| Crystal | Space group | System | Theory | Remark | Result | measured |
|---|---|---|---|---|---|---|
| Ba2TiPbO6 | Amm2 | - | TPSS | doubtful: it includes the strain energy of another functional's geometry | ΔH_f -2.5 eV per atom | - |
| ordered Cd0.5Hg0.5S0.5Se0.5 | Pmm2 | - | PET-MAD-S 1.6 (machine-learned potential) | - | ΔH_f -0.5 eV per atom | - |
| Mg6TeS2Se3 | C2 | - | GGA-PBEsol | - | crystallographic density D_x 3.069 g/cm³; mean nearest-neighbour (NN) spacing 2.509 angstrom; lattice parameter a 13.23 angstrom; lattice constant b 5.907 angstrom; cell length c 8.386 angstrom; β (conventional cell) 108.4 deg | - |
| WRuIrCo | Pmmm | on the lattice of NbRuIrCo | r²SCAN | - | mean nearest-neighbour (NN) spacing 2.673 angstrom; mean distance between the tungsten site and the 12 closest atoms 2.691 angstrom | - |
| La2FeAlO6 | P4/mmm | - | r2SCAN+rVV10 | - | theoretical energy band gap 0.0 eV | - |
| magnesite (magnesium carbonate) | R-3c | +3.6% uniaxial strain along [11-20] | GGA-PBE | - | lattice parameter a 4.697 angstrom; cell length c 15.04 angstrom; crystallographic density D_x 2.861 g/cm³; mean nearest-neighbour (NN) spacing 1.462 angstrom; shortest bond length from Mg to its first coordination sphere 2.112 angstrom; longest Mg–X distance (X = first-shell neighbor) 2.186 angstrom | unstrained MgCO3 (magnesite, R-3c): a = 4.633, c = 15.013 Å (single crystal, X-ray diffraction), density 3.037 g/cm³ (given as specific gravity) |
| FeCoO2 | P3m1 | - | optB86b-vdW | - | net magnetization 1.7 μB per atom | - |
| cubic perovskite potassium lead tribromide | - | - | GGA-PBEsol | - | crystallographic density D_x 4.010 g/cm³; mean nearest-neighbour (NN) spacing 3.173 angstrom; lattice parameter a 5.860 angstrom; mean distance between the potassium site and the 12 closest atoms 4.144 angstrom | - |